Computed values

We ran r²SCAN on r²SCAN+rVV10 geometries on a surface Ir atom (bonded to 9 Ir, and to N of the adsorbate; 0.1 Å above the adsorbate-free surface's top heavy atom; one of 2 alike) beside the adsorbed product of the step N2H4 → NH2* + NH2* (N2H4 dissociates at its N-N bond) on bare Ir(111) (coverage 0.98 per nm²) (remark: the product may have lower forms) and found that its Bader charge on Ir in the ground state is 0.13 e and its atoms-in-molecules (AIM) charge on Ir with the core vacancy present and its charge counted is -0.03 e.